Calculated properties

Substitutional Cd on the In site (Cd_In) in zinc-blende InSb (space group F-43m, no. 216) (1 out of 16) was studied in PBE+D3(BJ) (remark: doubtful: it includes the strain energy of another functional's geometry), where its ΔE_sub equals 0.4 eV.